First-principles data

HSE06+SOC predicts that CB electrons in Ba3Si6O9N4 in P3, #143 has a Seebeck coefficient at 600 K (doping 1e+18 per cm³) of -478 μV/K, a Seebeck coefficient at 600 K (doping 1e+19 per cm³) of -283 μV/K and a Seebeck coefficient at 600 K (doping 1e+20 per cm³) of -112 μV/K.
r²SCAN+SOC gives holes in BaSnSi3O9 in P-6c2 a Seebeck coefficient at 600 K (doping 1e+18 per cm³) of 761 μV/K, a Seebeck coefficient at 600 K (doping 1e+19 per cm³) of 562 μV/K, a Seebeck coefficient at 600 K (doping 1e+20 per cm³) of 364 μV/K and a Seebeck coefficient at 600 K (doping 1e+21 per cm³) of 167 μV/K.
HSE06+SOC gives free holes in AsSe2 in C2/m, #12 a Seebeck coefficient at 600 K (doping 1e+18 per cm³) of 560 μV/K, a Seebeck coefficient at 600 K (doping 1e+19 per cm³) of 362 μV/K, a Seebeck coefficient at 600 K (doping 1e+20 per cm³) of 172 μV/K and a Seebeck coefficient at 600 K (doping 1e+21 per cm³) of 70 μV/K.
HSE06+SOC predicts that CB electrons in Zn2CdMgSe4 in I-42m, #121 has a Seebeck coefficient at 600 K (doping 1e+18 per cm³) of -346 μV/K, a Seebeck coefficient at 600 K (doping 1e+19 per cm³) of -163 μV/K and a Seebeck coefficient at 600 K (doping 1e+20 per cm³) of -49 μV/K.
r²SCAN+SOC gives free holes in V2Ca3O8 in C2/m, #12 a Seebeck coefficient at 600 K (doping 1e+18 per cm³) of 786 μV/K, a Seebeck coefficient at 600 K (doping 1e+19 per cm³) of 587 μV/K, a Seebeck coefficient at 600 K (doping 1e+20 per cm³) of 390 μV/K and a Seebeck coefficient at 600 K (doping 1e+21 per cm³) of 202 μV/K.
r²SCAN+SOC predicts that CB electrons in CN in Pnnm, #58 has a Seebeck coefficient at 600 K (doping 1e+18 per cm³) of -698 μV/K, a Seebeck coefficient at 600 K (doping 1e+19 per cm³) of -500 μV/K, a Seebeck coefficient at 600 K (doping 1e+20 per cm³) of -303 μV/K and a Seebeck coefficient at 600 K (doping 1e+21 per cm³) of -120 μV/K.
r²SCAN+SOC gives CB electrons in Cu3Y3Sb4 in I-43d, #220 (remark: The undoped crystal's own electrons and holes change the coefficient by 10 μV/K or more up to 10¹⁹ per cm³ at 600 K and up to 10¹⁹ at 900 K, and the second set's often at heavier doping and lower temperature too. Those values hang on the gap, and on giving electrons and holes the same relaxation time. r2SCAN usually makes a gap too narrow. HSE06 gives these bands a gap of 0.51 eV) a Seebeck coefficient at 600 K (doping 1e+18 per cm³) of -205 μV/K, a Seebeck coefficient at 600 K (doping 1e+19 per cm³) of -267 μV/K, a Seebeck coefficient at 600 K (doping 1e+20 per cm³) of -121 μV/K and a Seebeck coefficient at 600 K (doping 1e+21 per cm³) of -57 μV/K.
r²SCAN+SOC predicts that free holes in PdSrSi in P213, #198 (remark: The undoped crystal's own electrons and holes change the coefficient by 10 μV/K or more up to 10²¹ per cm³ at 300 K, up to 10²¹ at 600 K and up to 10²¹ at 900 K, and the second set's often at heavier doping and lower temperature too. Those values hang on the overlap, and on giving electrons and holes the same relaxation time. HSE06 gives these bands no gap) has a Seebeck coefficient at 600 K (doping 1e+18 per cm³) of 19 μV/K, a Seebeck coefficient at 600 K (doping 1e+19 per cm³) of 19 μV/K, a Seebeck coefficient at 600 K (doping 1e+20 per cm³) of 19 μV/K and a Seebeck coefficient at 600 K (doping 1e+21 per cm³) of 19 μV/K.
HSE06+SOC predicts that free holes in Na2Se2 in P63/mmc, #194 has a Seebeck coefficient at 600 K (doping 1e+18 per cm³) of 657 μV/K, a Seebeck coefficient at 600 K (doping 1e+19 per cm³) of 461 μV/K, a Seebeck coefficient at 600 K (doping 1e+20 per cm³) of 283 μV/K and a Seebeck coefficient at 600 K (doping 1e+21 per cm³) of 146 μV/K.
HSE06+SOC gives CB electrons in Cd5SeS4 in R3m, #160 a Seebeck coefficient at 600 K (doping 1e+18 per cm³) of -351 μV/K, a Seebeck coefficient at 600 K (doping 1e+19 per cm³) of -168 μV/K and a Seebeck coefficient at 600 K (doping 1e+20 per cm³) of -53 μV/K.
HSE06+SOC predicts that CB electrons in N2O4 in P-1, #2 has a Seebeck coefficient at 600 K (doping 1e+18 per cm³) of -756 μV/K, a Seebeck coefficient at 600 K (doping 1e+19 per cm³) of -558 μV/K, a Seebeck coefficient at 600 K (doping 1e+20 per cm³) of -360 μV/K and a Seebeck coefficient at 600 K (doping 1e+21 per cm³) of -169 μV/K.
r²SCAN+SOC gives holes in Pt3In2 in P63/mmc (remark: The undoped crystal's own electrons and holes change the coefficient by 10 μV/K or more up to 10²¹ per cm³ at 300 K, up to 10²¹ at 600 K and up to 10²¹ at 900 K, and the second set's often at heavier doping and lower temperature too. Those values, of which some even have their sign reversed, hang on the overlap, and on giving electrons and holes the same relaxation time) a Seebeck coefficient at 600 K (doping 1e+18 per cm³) of 0 μV/K, a Seebeck coefficient at 600 K (doping 1e+19 per cm³) of 0 μV/K, a Seebeck coefficient at 600 K (doping 1e+20 per cm³) of 3 μV/K and a Seebeck coefficient at 600 K (doping 1e+21 per cm³) of 18 μV/K.